Calculated properties

NiAs2 [C2/c] by DFT (LDA) → shortest distance from Ni to another atom 2.263 Å